Simulation summary

Calculations on BeZnSe2 [R3m] with PBEsol (remark: doubtful: it relaxed to a cell whose proportions differ from the given one's by over 8%) yield a maximum zone-centre vibrational frequency of the computational cell of 513.4 1/cm. Calculations on MgZn3Si2O8 [Cm] with r2SCAN+D4 yield a directional harmonic mean hole mass ⟨1/mh*⟩⁻¹ of 1.243 m0. With PBEsol, we obtain for YAu2Al [Fm-3m] (on the lattice of YAu2In) (remark: without LO-TO splitting) a top zone-centre optical mode of 169 1/cm. Calculations on Sr3N2 [P-3m1] with LDA yield a calculated bandgap energy of 0.00 eV. With PBEsol, we obtain for PdNi2AgSn2 [Cmmm] (+2.4% biaxial strain in the (100) plane) a density of electronic states g(E) within roughly 0.2 eV on either side of the Fermi level of 0.506 states/eV per atom, an energy relative to the unstrained structure of 9.659 meV atom⁻¹ and a mean biaxial stress (tension positive) of 3.818 GPa. Calculations on MnCr2SnO6 [R3] with PBEsol yield a formation energy from the elements of -1.73 eV atom⁻¹. Calculations on YAlN2 [P2/m] with evGW@r2SCAN yield a calculated bandgap energy of 1.72 eV. With SCAN, we obtain for B1 SbAl a density of electronic states g(E) within roughly 0.4 eV on either side of the Fermi level of 0.476 states/eV per atom.